Computed values

Formula & Space group & Case & Method & Remark & γ_surf [J/m^2] \\
\hline
D0a Cu₃Al & - & (100)-oriented surface, t_film = 6.4 Å & PBEsol+D3(BJ) & doubtful: it includes the strain energy of another functional's geometry & 2.5 \\
Ga₂AlP₃ & P3m1 & (112̄0)-oriented surface, t_film = 5.7 Å & PBE+D3 & - & 1.0 \\